DFT results

Q: What does r2SCAN give for interstitial C in monoclinic hafnium oxide (net spin 0 μB at charge +4 and 1 μB at charge +3, in a metastable form at charge +4) (remark: one charge is never the lowest (negative U); this method missed its lab check)?
A: The transition level ε(4+/3+) measured from the VBM is 1.70 eV and the transition level ε(4+/3+) measured down from the CBM is 2.89 eV.

Task: estimate the G0W0@r2SCAN + r2SCAN relaxation energies result for Ga on Y's site in YAG (Y3Al5O12) (Ia-3d) (remark: the host's gap may be too narrow; not converged with the cell's size; not checked against measurements).
Answer: transition level ε(0/2-) measured from the VBM 5.64 eV

Task: estimate the r2SCAN result for a Ti dopant on an Al site neighboring interstitial H in wurtzite aluminum nitride (No. 186) (in its lowest form at each charge) (remark: the pair may not be bound; not checked against measurements).
Answer: transition level ε(2+/0) measured from the VBM 1.67 eV, pressure coefficient of the (+2/0) charge transition level with respect to the valence band edge -2 meV/GPa and pressure coefficient of the depth of the (+2/0) charge transition level below the conduction band edge 44 meV/GPa

Task: estimate the HSE06 result for a P dopant on an O site in alpha-quartz silica (No. 154) (net spin 1 μB at charge +4 and 0 μB at charge +3, in a metastable form at charge +3) (remark: it has rearranged away from the named sites; one charge is never the lowest (negative U); a lower electronic state was found; an unsure charge correction).
Answer: transition level ε(4+/3+) measured from the VBM 3.24 eV and transition level ε(4+/3+) measured down from the CBM 4.59 eV

Task: estimate the G0W0@r2SCAN + r2SCAN relaxation energies result for W on Zr's site in Pb2ZrTiO6 (R3m) (remark: spin-orbit coupling matters here, and is left out; less sure for a partly filled d or f shell; a charge may not be stable; the host's gap is unsure; not converged with the cell's size; not checked against measurements).
Answer: transition level ε(2+/+) measured from the VBM 3.32 eV

Task: estimate the r2SCAN result for O at an interstitial site in amorphous In-Ga-Zn oxide (In:Ga:Zn = 3:1:2 at. ratio) (at a site where it rests at charge 0 as a peroxide ion, with O bonded to In at 2.15 Å, In at 2.17 Å, and O bonded to Zn at 2.00 Å, In at 2.26 Å) (remark: a learned potential made the glass; not checked against measurements, and a related check on crystals missed; one site in one model).
Answer: transition level ε(0/2-) measured from the VBM 0.47 eV

Task: estimate the G0W0@r2SCAN + r2SCAN relaxation energies result for a substitutional K dopant in c-silicon (remark: not converged with the cell's size; not checked against measurements).
Answer: transition level ε(+/0) measured from the VBM 0.62 eV and transition level ε(0/-) measured from the VBM 1.07 eV
Measurements on Si (Fd-3m) find a defect level below the conduction band of 0.77 eV (for K, donor).

Task: estimate the HSE06 result for a Sb dopant on a La site in hexagonal lanthanum oxide (No. 164) (remark: r2SCAN misplaces the host's 4f levels; the host's gap may be too narrow).
Answer: transition level ε(2+/0) measured from the VBM 2.45 eV and transition level ε(2+/0) measured down from the CBM 2.83 eV

Q: What does G0W0@r2SCAN + r2SCAN relaxation energies give for Sn on B's site in Al7BN8 (Cm) (an ordered alloy) (remark: the host's gap may be too narrow; not converged with the cell's size; not checked against measurements)?
A: The transition level ε(+/-) measured from the VBM is 4.12 eV.

Task: estimate the DD-RSH-CAM result for a Zr dopant on an Al site in α-aluminum fluoride (No. 167) (remark: less sure for a partly filled d or f shell; the host's gap may be too wide; this method missed its lab check).
Answer: transition level ε(2-/3-) measured from the VBM 15.20 eV and transition level ε(2-/3-) measured down from the CBM 0.32 eV

Task: estimate the r2SCAN with HSE06 band edges result for an Ir dopant on a Si site in 4H-silicon carbide (No. 186) (on the 2b site with 4 C neighbours at a mean 1.89 Å) (remark: spin-orbit coupling matters here, and is left out; less sure for a partly filled d or f shell; a charge may not be stable; the host's gap may be too narrow).
Answer: transition level ε(-/2-) measured from the VBM 2.91 eV and transition level ε(-/2-) measured down from the CBM 0.23 eV

Task: estimate the r2SCAN with HSE06 band edges result for interstitial Ta in germanium-I (remark: an unsure finite-size correction; a lower state may be missing; spin-orbit coupling matters here, and is left out; less sure for a partly filled d or f shell; this method missed its lab check).
Answer: transition level ε(+/0) measured from the VBM 0.52 eV and transition level ε(+/0) measured down from the CBM 0.24 eV

Q: What does DD-RSH-CAM give for interstitial Ru in 2H-molybdenum diselenide (remark: a lower state may be missing; less sure for a partly filled d or f shell; this method missed its lab check)?
A: The transition level ε(2+/+) measured from the VBM is 0.33 eV, the transition level ε(2+/+) measured down from the CBM is 1.05 eV, the transition level ε(+/0) measured from the VBM is 0.68 eV and the transition level ε(+/0) measured down from the CBM is 0.71 eV.

Task: estimate the r2SCAN result for interstitial O in amorphous In-Ga oxide (In:Ga = 1:5) (at a site where it rests at charge 0 as a peroxide ion, with O bonded to Ga at 1.97 Å, Ga at 2.01 Å, and O bonded to Ga at 1.95 Å, In at 2.23 Å) (remark: a learned potential made the glass; not checked against measurements, and a related check on crystals missed; one site in one model).
Answer: transition level ε(0/2-) measured from the VBM 1.20 eV

Q: What does DD-RSH-CAM give for a Zn dopant on an Al site in CuAu-ordered Ga₀.₅Al₀.₅As (an ordered alloy) (remark: may be too deep; this method missed its lab check)?
A: The transition level ε(0/-) measured from the VBM is 0.31 eV and the transition level ε(0/-) measured down from the CBM is 1.72 eV.

Q: What does r2SCAN+rVV10 with HSE06 band edges give for Mg on As's site in monoclinic As2Se3 (P21/c) (on the 4e site with 3 Se neighbours at a mean 2.42 Å) (remark: a charge may not be stable; this method missed its lab check)?
A: The transition level ε(3+/+) measured from the VBM is 0.11 eV and the transition level ε(3+/+) measured down from the CBM is 1.89 eV.

Task: estimate the rev-vdW-DF2 result for free-standing 2H-phase WS₂ monolayer with one S atom replaced by CH (remark: a carrier spreads over the cell; such values missed their lab check).
Answer: transition level ε(0/-) measured from the VBM 0.49 eV, transition level ε(0/-) measured down from the CBM 1.38 eV and charge-state transition energy E(0/-1) on the absolute vacuum scale -5.44 eV

Q: What does HISS give for a Re dopant on a Zr site in monoclinic zirconia (No. 14) (net spin 3 μB at charge 0 and 2 μB at charge -1) (remark: this method missed its lab check)?
A: The transition level ε(0/-) measured from the VBM is 5.24 eV and the transition level ε(0/-) measured down from the CBM is 0.89 eV.

Q: What does HSE06 give for a Ti dopant on an In site in ordered In₀.₇₅Al₀.₂₅As (No. 215) (an ordered alloy) (remark: spin-orbit coupling matters here, and is left out; less sure for a partly filled d or f shell; this method missed its lab check)?
A: The transition level ε(+/0) measured from the VBM is 0.37 eV and the transition level ε(+/0) measured down from the CBM is 0.66 eV.

Task: estimate the r2SCAN result for interstitial Pt in beta-silicon nitride (in its lowest form at each charge) (remark: not checked against measurements).
Answer: transition level ε(0/2-) measured from the VBM 3.32 eV, pressure coefficient of the (0/-2) charge transition level with respect to the valence band edge 3 meV/GPa and pressure coefficient of the depth of the (0/-2) charge transition level below the conduction band edge 11 meV/GPa

Task: estimate the r2SCAN result for a substitutional N dopant neighboring interstitial H in diamond (carbon) (in its lowest form at each charge).
Answer: transition level ε(+/0) measured from the VBM 0.42 eV, pressure coefficient of the (+1/0) charge transition level with respect to the valence band edge 1 meV/GPa and pressure coefficient of the depth of the (+1/0) charge transition level below the conduction band edge 5 meV/GPa

Task: estimate the HSE06 result for W on Se's site in free-standing monolayer 2H-WSe2 (remark: such values missed their lab check).
Answer: transition level ε(0/-) measured from the VBM 1.55 eV, transition level ε(0/-) measured down from the CBM 0.52 eV and charge-state transition energy E(0/-1) on the absolute vacuum scale -3.92 eV

Q: What does HSE06 give for O-site N in amorphous Ga-Zn mixed oxide ([Ga]:[Zn] = 1:2) (at an O site originally bonded to Zn at 1.90 Å, Zn at 1.92 Å, Zn at 1.95 Å, Zn at 2.04 Å) (remark: a learned potential made the glass; not checked against measurements, and a related check on crystals missed; one site in one model)?
A: The transition level ε(+/-) measured from the VBM is 1.55 eV.

Task: estimate the DD-r2SCAN result for interstitial H neighboring a N self-interstitial in wurtzite gallium nitride (in its lowest form at each charge) (remark: the pair may not be bound; not checked against measurements).
Answer: transition level ε(2+/+) measured from the VBM 0.11 eV, pressure coefficient of the (+2/+1) charge transition level with respect to the valence band edge -10 meV/GPa and pressure coefficient of the depth of the (+2/+1) charge transition level below the conduction band edge 48 meV/GPa